Within r2SCAN, Sr on Hf's site in amorphous HfO2 (mean over sites) (remark: the same calculation in HSE06 failed its lab check; a learned potential made the glass) is found to have an acceptor level (−1/0) above E_v of 1.14 eV, a double acceptor level (−2/−1) above E_v of 0.52 eV and a transition level (−2/0) above E_v of 0.83 eV.
58ZnO·31SnO2·11MgO glass was studied in r2SCAN+rVV10 (remark: a learned potential made the glass), where its ε_∞ equals 4.15 and its ε_s equals 14.3.
Within r2SCAN+rVV10, 75.8SiO2·14.3TiO2·6B2O3·3.8Al2O3 glass (remark: a learned potential made the glass) is found to have an ε_∞ of 2.46 and an ε_s of 5.20.
Within r2SCAN+rVV10, (SnO2)0.76(ZnO)0.24 glass (remark: a learned potential made the glass; this method failed its lab check; its conductivities tend to be low) is found to have an Allen-Feldman thermal conductivity at 300 K of 0.814 W/(m·K) and a thermal diffusivity at 300 K of 0.323 mm²/s.
F on N's site in amorphous Hf2Si2O5N2 (mean over sites) was studied in HSE06 (remark: this method failed its lab check in oxides; a learned potential made the glass; only 2 of 6 sites gave a value), where its Hubbard correlation energy U_eff of the center with charge 0 equals 2.28 eV.
60Ta2O5·23La2O3·17Al2O3 glass was studied in r2SCAN (remark: a learned potential made the glass), where its low-frequency dielectric constant equals 19.310.
Within r2SCAN+rVV10, Ge15Te40Se45 glass (remark: a learned potential made the glass) is found to have a specific heat capacity in the harmonic approximation at 500 K of 0.252 J g⁻¹ K⁻¹ and a specific heat capacity in the harmonic approximation at 600 K of 0.253 J g⁻¹ K⁻¹.
(Nb2O5)0.51(Ta2O5)0.49 glass was studied in r2SCAN+rVV10 (remark: a learned potential made the glass), where its ε_∞ equals 4.35 and its ε_s equals 22.9.